Computed values

PBEsol + dilute-defect thermodynamics run on TiSi [Pnma], off-stoichiometric, +0.2 at.% Ti (remark: the same calculation in r2SCAN missed its lab check on diffusion in compounds; a lower path may exist) finished: Q_eff ∥ a (300 °C, Si antisite-vacancy pair, formation + migration) = 13.82 eV, Q_eff ∥ a (300 °C, Ti antisite-vacancy pair, formation + migration) = 2.93 eV
RPBE + dilute-defect thermodynamics run on Ta2Si [I4/mcm], off-stoichiometric, +0.2 at.% Ta (remark: the same calculation in r2SCAN missed its lab check on diffusion in compounds; a lower path may exist) finished: Q_eff ∥ c (300 °C, Si antisite-vacancy pair, formation + migration) = 11.25 eV
RPBE + dilute-defect thermodynamics run on PdSi [Pnma], off-stoichiometric, +0.2 at.% Pd (remark: the same calculation in r2SCAN missed its lab check on diffusion in compounds; a lower path may exist) finished: effective activation energy for diffusion along b via the Si antisite-vacancy pair at 300 °C (formation + migration) = 5.23 eV, Q2V,eff (∥ b, 300 °C), E_f,2V + Em,2V = 2.11 eV
PBEsol + dilute-defect thermodynamics run on HfSi [Pnma], off-stoichiometric, +0.2 at.% Hf (remark: the same calculation in r2SCAN missed its lab check on diffusion in compounds; a lower path may exist) finished: effective activation energy for diffusion along b via the Si antisite-vacancy pair at 300 °C (formation + migration) = 14.08 eV, effective Arrhenius activation energy at 300 °C for interstitial diffusion of Hf along [010], defect formation included = 7.33 eV
r²SCAN + dilute-defect thermodynamics run on YSi [Cmcm], off-stoichiometric, +0.2 at.% Si (remark: this method missed its lab check on diffusion in compounds; a lower path may exist) finished: Q_eff ∥ c (300 °C, Si antisite-vacancy pair, formation + migration) = 2.00 eV, Q_eff for c-axis diffusion via divacancies at 300 °C, E_f + Em = 4.91 eV, c-axis effective activation energy for diffusion mediated by Si interstitials at 300 °C, E_f + Em = 2.62 eV
RPBE + dilute-defect thermodynamics run on RuSi [Pm-3m], off-stoichiometric, +0.2 at.% Ru (remark: the same calculation in r2SCAN missed its lab check on diffusion in compounds; may depend on the cell's size) finished: effective activation energy for diffusion via the Si antisite-vacancy pair at 300 °C (formation + migration) = 7.42 eV